{"compound": "V5MnB8", "space_group": "No. 5", "system": "biaxially strained by -1% in the (100) plane", "method": "DFT-PBEsol", "longest center-to-vertex distance in the B coordination polyhedron [Å]": 1.749, "out-of-plane strain normal to (100) [%]": 0.261}
{"compound": "NiCoB", "space_group": "No. 39", "method": "DFT-PBEsol", "longest center-to-vertex distance in the B coordination polyhedron [Å]": 2.123}
{"compound": "B6NP5", "space_group": "No. 25", "system": "biaxially strained by +3% in the (001) plane", "method": "DFT-HSE06", "longest center-to-vertex distance in the B coordination polyhedron [Å]": 1.997, "out-of-plane strain normal to (001) [%]": -1.344}
{"compound": "Cr3B4", "space_group": "No. 71", "method": "DFT-r2SCAN", "longest center-to-vertex distance in the B coordination polyhedron [Å]": 1.750}